Computed values

HSE06-D3(BJ)//r²SCAN+rVV10 gives a neutral Si atom on As's site in InAs(110) clean surface (in-plane supercell area 1.57 nm²) (remark: r2SCAN+rVV10 missed its lab check; its electronic state is in doubt) a ΔE_seg(L6→L1, the top layer), negative for favourable segregation of -0.32 eV, a segregation energy from the 6th to the 2nd atomic layer, negative if favorable of -0.08 eV, a total-energy difference E_3rd layer − E_6th layer of -0.01 eV and a ΔE(6→4), negative when favorable of -0.03 eV.